First-principles data

According to DFT (PBEsol), Y4ZrRh2N [C2/c] has a formation energy per atom of -0.90 eV per atom.
According to r2SCAN meta-GGA, PbZnF6 [R-3] has a formation energy per atom of -2.29 eV per atom.